formula  space group  system  theory  remark  result
InGa4P5 (indium gallium phosphide)  Imm2, no. 44  +1.5% axial strain in the [100] direction  GFN1-xTB (tight binding)  -  cell volume per atom 23.1 Å³/atom
Mn2AuNiSb2 (manganese gold nickel antimonide)  P-62m, no. 189  -  PBEsol  -  cell volume per atom 17.8 Å³/atom
MgI2O6  P21, no. 4  shear strain of +2.25% between the [010] and [001] directions  PBE  doubtful  reciprocal of the direction-averaged inverse hole effective mass 3.760 mₑ
InGa3O6  R-3  -  PBEsol  -  formation energy -1.85 eV per atom